DFT results

Calculations on Nb2WMo3 [Cmmm] with HSE yield a density of states N(E) averaged over approximately E_F ± 0.4 eV of 0.455 states/eV per atom.